Simulation summary

A Ga atom (bonded to 6 O; to 5 O without the defect; 2.57 Å from the defect) at interstitial H (charge -1; as a hydroxyl; nearest metals Ga at 2.6 Å, In at 2.7 Å, Ga at 2.8 Å, Ga at 3.1 Å and Ga at 3.2 Å) in amorphous ternary oxide containing indium and gallium in a mole ratio of 1 to 5 was studied in LAK on r2SCAN geometries (remark: such values missed their lab check; a learned potential made the glass; metals trap two of the electrons, and in HSE06 such forms are almost never as stable as charge +1; includes a lasting rearrangement of the glass), where its NQCC C_Q for Ga-71 equals 4.1 MHz. A Ga atom (bonded to 4 O; 3.03 Å from the defect) at interstitial H (charge -1; as a hydroxyl; nearest metals Ga at 2.6 Å, In at 2.7 Å, In at 2.7 Å, In at 2.8 Å and Ga at 3.0 Å) in amorphous ternary oxide containing indium and gallium in a mole ratio of 2 to 1 was studied in LAK on r2SCAN geometries (remark: such values missed their lab check; a learned potential made the glass; it may ionize in a larger cell; metals trap two of the electrons, and in HSE06 such forms are almost never as stable as charge +1; the sign means little, as η is near 1), where its NQCC C_Q for Ga-71 equals -9.3 MHz. A Ga atom (bonded to 5 O; 3.27 Å from the defect) at an O vacancy holding two H (charge +2; as one H on metal and a hydroxyl; the missing O was bonded to 2 In and 1 Zn; nearest metals In at 1.8 Å, Zn at 2.5 Å, Zn at 2.7 Å, In at 2.8 Å and Zn at 3.2 Å) in amorphous In-Ga-Zn oxide (In:Ga:Zn = 2:1:2) was studied in LAK on r2SCAN geometries (remark: such values missed their lab check; a learned potential made the glass; the structure isn't a minimum in HSE06; includes a lasting rearrangement of the glass; the sign means little, as η is near 1), where its NQCC C_Q for Ga-71 equals 20.3 MHz. Within DFT-r2SCAN, a Ga atom (bonded to 4 O; 3.63 Å from the defect) at interstitial H (charge -1; as a hydroxyl; nearest metals Ga at 2.4 Å, Zn at 2.5 Å, In at 2.6 Å, In at 2.8 Å and In at 2.9 Å) in amorphous 3:1:1 indium-gallium-zinc oxide (remark: such values missed their lab check; a learned potential made the glass; it may ionize in a larger cell; metals trap two of the electrons, and in HSE06 such forms are almost never as stable as charge +1; includes a lasting rearrangement of the glass) is found to have a NQCC C_Q for Ga-71 of -21.0 MHz and an EFG tensor asymmetry of 0.38.